Ti₃Co₂NiSi₃ (Amm2), magnesium incorporated on the titanium sublattice (15-fold site), on 1 of 12 sublattice sites by GGA-PBE → substitution energy 1.60 eV
WMo₃SeTe₇ (P3m1), phosphorus incorporated on the tellurium sublattice (site 5 of 7), on 1 of 28 sublattice sites by rVV10 → substitution energy 0.17 eV